First-principles data

Calculations on intermetallic K₄Cd₂PbSn (Amm2) with GGA-PBEsol yield a ΘD (elastic) of 146.2 K.

With SevenNet-l3i5 (machine-learned potential), we obtain for intermetallic VCrMoMn₃ (I4/mmm) a ΘD (elastic) of 371.1 K.

Calculations on MnNi₃Se₆ (manganese nickel selenide) (R-3) with MACE-MPA-0 (machine-learned potential) yield a ΘD (elastic) of 266.6 K.

With MACE-MPA-0 (machine-learned potential), we obtain for In5P4Sb (I-4) a ΘD (elastic) of 250.8 K.

Calculations on Cr₃OsS₄ (chromium osmium sulfide) (P-1) with r²SCAN yield a ΘD (elastic) of 488.7 K.

Calculations on In₅N₂P₃ (Cm) with SevenNet-l3i5 (machine-learned potential) yield a ΘD (elastic) of 277.0 K.

Calculations on SrNb2O6 (Pbam) with SevenNet-0 (machine-learned potential) yield a ΘD (elastic) of 421.3 K.

Calculations on intermetallic Ti₅MoMn₆ (Immm) with r²SCAN yield a ΘD (elastic) of 497.6 K.

Calculations on Ca₂MgS₃ (calcium magnesium sulfide) (P-3m1) with GGA-PBEsol yield a ΘD (elastic) of 478.1 K.

Calculations on intermetallic NbW₃ (Immm) with MACE-MPA-0 (machine-learned potential) yield a ΘD (elastic) of 366.6 K.

With GGA-PBEsol, we obtain for ZrSnTe₄ (zirconium tin telluride) (Imma) a ΘD (elastic) of 131.9 K.

Calculations on RbYTlInI₆ (R3) with PET-MAD-S 1.6 (machine-learned potential) yield a ΘD (elastic) of 58.49 K.

Calculations on Cs₂CuAgO₂ (cesium copper silver oxide) (Fmmm) with r²SCAN yield a ΘD (elastic) of 154.6 K.

Calculations on Hf₂ZrNi₄Si₄ (hafnium zirconium nickel silicide) (Immm) with GGA-PBEsol yield a ΘD (elastic) of 511.3 K.

Calculations on In₃AlP₂As₂ (Fmm2) with SevenNet-0 (machine-learned potential) yield a ΘD (elastic) of 258.2 K.

With GGA-PBEsol, we obtain for ZrTaW₂C₄ (zirconium tantalum tungsten carbide) (P2₁/m) a ΘD (elastic) of 576.8 K.

Calculations on YInSnBr₆ (yttrium indium tin bromide) (P312) with r²SCAN yield a ΘD (elastic) of 102.2 K.

With GGA-PBEsol, we obtain for intermetallic Zr₂ZnIn (P4/mmm) a ΘD (elastic) of 302.1 K.

Calculations on Mg₆STeSe₄ (C2/m) with HSE yield a ΘD (elastic) of 389.5 K.

Calculations on Ti7Rh (Immm) with GGA-PBEsol yield a ΘD (elastic) of 374.9 K.

With HSE12s, we obtain for BaSrCaLaTe₄ (P2/m) a ΘD (elastic) of 210.4 K.

Calculations on BaZnSeS (P2/m) with GGA-PBEsol yield a ΘD (elastic) of 194.8 K, a hole effective mass mh* harmonically averaged over directions of 0.692 m₀ and a highest Γ-point phonon frequency of the simulation cell of 307.4 1/cm.

Calculations on LaCuIn3 (Fmm2) with r²SCAN yield a ΘD (elastic) of 233.9 K.

With GGA-PBEsol, we obtain for intermetallic Nb₂ZrCr (Cmmm) a ΘD (elastic) of 230.1 K.

Calculations on intermetallic MnCo₃ (I4/mmm) with GGA-PBEsol (remark: doubtful) yield a ΘD (elastic) of 615.5 K.

With GGA-PBEsol, we obtain for Zr₃Ti₂N₅ (zirconium titanium nitride) (Immm) a ΘD (elastic) of 743.3 K.

With SevenNet-0 (machine-learned potential), we obtain for LuY2Fe6Co3 (R-3m) a ΘD (elastic) of 282.0 K.

With HSE, we obtain for Au₂AsPO₈ (P-4) a ΘD (elastic) of 352.0 K.

With GGA-PBEsol, we obtain for AgAuTe (silver gold telluride) (C2/m) a ΘD (elastic) of 135.1 K.

With GGA-PBEsol, we obtain for intermetallic Y₆PdCu₅ (Cmmm) a ΘD (elastic) of 283.6 K.

With r²SCAN, we obtain for Ba₃SrO₄ (barium strontium oxide) (Cmmm) a ΘD (elastic) of 324.4 K.

With GGA-PBEsol, we obtain for FrGaP (Immm) a ΘD (elastic) of 159.8 K.